{"formula": "triclinic K2Sb2SSe3", "sg": "P1, No. 1", "case": "at a pressure of 4 GPa", "xc": "HSE06 hybrid DFT", "computed energy band gap [eV]": 1.5}
{"formula": "BaYCu2Pb2", "sg": "P-3m1", "xc": "HSE03", "computed energy band gap [eV]": 0.0}
{"formula": "pyrite platinum pernitride", "case": "-1.5% (111) biaxial strain, out-of-plane dimension fixed", "xc": "HSE06 hybrid DFT", "computed energy band gap [eV]": 2.9}
{"formula": "monoclinic Ag3P11", "sg": "Cm, No. 8", "case": "at a pressure of 1.5 GPa", "xc": "DFT-LDA", "computed energy band gap [eV]": 0.7}